Computed values

Task: estimate the DFT-HSE06 result for Ga (space group R-3m) (at a pressure of 1 GPa).
Answer: lowest Γ-point phonon frequency excluding acoustic modes (imaginary reported as negative) 35.58 1/cm

Task: estimate the HSE03 result for YPd (space group Cmcm) (-1.2% uniaxial strain along [010]).
Answer: lowest Γ-point phonon frequency excluding acoustic modes (imaginary reported as negative) 91.10 1/cm

Task: estimate the DFT-r2SCAN result for Mg6Ga3Si2Ge (space group C2) (biaxially strained by -2.4% in the (001) plane).
Answer: lowest Γ-point phonon frequency excluding acoustic modes (imaginary reported as negative) 83.39 1/cm

Q: What does MACE-MPA-0 (machine-learned potential) give for LaTaN2O (space group Pmc2_1)?
A: The lowest Γ-point phonon frequency excluding acoustic modes (imaginary reported as negative) is 71.50 1/cm.

Q: What does HISS give for TaP (space group I4_1md)?
A: The lowest Γ-point phonon frequency excluding acoustic modes (imaginary reported as negative) is 149.8 1/cm.

Task: estimate the DFT-PBEsol result for BaMgS2O8 (space group R-3) (+2.4% biaxial strain parallel to (10-10), zero out-of-plane strain).
Answer: lowest Γ-point phonon frequency excluding acoustic modes (imaginary reported as negative) 71.89 1/cm, average electronic part of the relative permittivity 2.740 and direction-averaged n(0) 1.655

Q: What does DFT-HSE06 give for Sc2ZnGa (space group Fm-3m)?
A: The lowest Γ-point phonon frequency excluding acoustic modes (imaginary reported as negative) is 156.2 1/cm.

Q: What does DFT-PBEsol give for ordered Ge0.25Sn0.625Si0.125 (space group Cmm2) (+3% biaxial strain parallel to (001), zero out-of-plane strain)?
A: The lowest Γ-point phonon frequency excluding acoustic modes (imaginary reported as negative) is 41.91 1/cm.